Calculated properties

With RPBE at r2SCAN's lattice, we obtain for an O–O defect pair (Oᵢ–Oᵢ) in low quartz (silicon(IV) oxide) (charge state +1, slightly distorted from C2 to C1 symmetry) an O–O bond length at the defect of 1.182 Å.